First-principles data

With SevenNet-0 (machine-learned potential), we obtain for AuCs3O (No. 221) a min. optical phonon freq. at Γ (imag. as negative) of 23.02 cm-1.
With DFT-PBEsol, we obtain for Ag3Ga (No. 221) (+1.6% (111) biaxial strain, out-of-plane dimension fixed) a min. optical phonon freq. at Γ (imag. as negative) of 81.14 cm-1.
With DFT-r2SCAN, we obtain for Li4N6SiSnSr3 (No. 8) a min. optical phonon freq. at Γ (imag. as negative) of 54.49 cm-1, a relative permittivity εr (electronic contribution, averaged over directions) of 5.040 and a mean long-wavelength refractive index of 2.245.
With DFT-PBEsol, we obtain for BaMg5P4 (No. 164) (+2.25% uniaxial strain parallel to [1-100]) a min. optical phonon freq. at Γ (imag. as negative) of 72.12 cm-1, a relative permittivity εr (electronic contribution, averaged over directions) of 9.195 and a mean long-wavelength refractive index of 3.032.
Calculations on NbRu5 (P-62m) with DFT-r2SCAN yield a min. optical phonon freq. at Γ (imag. as negative) of 159.9 cm-1.
With DFT-PBEsol, we obtain for Ag3AlIn2Pd3Pt3 (No. 35) a min. optical phonon freq. at Γ (imag. as negative) of 75.43 cm-1.
With DFT-PBEsol, we obtain for Ag2PbTe4Zn (No. 121) a min. optical phonon freq. at Γ (imag. as negative) of 32.45 cm-1.
With DFT-PBEsol, we obtain for HgSe2Te2Zn3 (No. 6) a min. optical phonon freq. at Γ (imag. as negative) of 26.03 cm-1.
With PET-OMAD-S+D3(BJ) (machine-learned potential), we obtain for PPdY (No. 216) a min. optical phonon freq. at Γ (imag. as negative) of 191.2 cm-1, an isotropic average of the lattice thermal conductivity tensor at room temperature of 6.246 W/m·K and a lattice thermal conductivity (κxx + κyy + κzz)/3 at room temperature with one isotope per element of 6.282 W/m·K.
With WC, we obtain for Na3TeF (Pm-3m) (-2.4% biaxial strain in the (001) plane) a min. optical phonon freq. at Γ (imag. as negative) of 105.5 cm-1.
Calculations on RuTi2W2 (No. 139) with DFT-r2SCAN yield a min. optical phonon freq. at Γ (imag. as negative) of 105.7 cm-1.
With DFT-r2SCAN, we obtain for BiCsHSc (No. 156) a min. optical phonon freq. at Γ (imag. as negative) of 47.51 cm-1, a relative permittivity εr (electronic contribution, averaged over directions) of 5.903 and a mean long-wavelength refractive index of 2.430.